First-principles data

formula & symmetry & case & theory & workfunction [eV] \\
\hline
GeSSe & P2/m & sheet, 4 layers & PBEsol & 5.71 \\
Al1 N2 Nb1 & R-3m & (11-20) surface plane, t_film = 7.2 Å & r²SCAN & 3.38 \\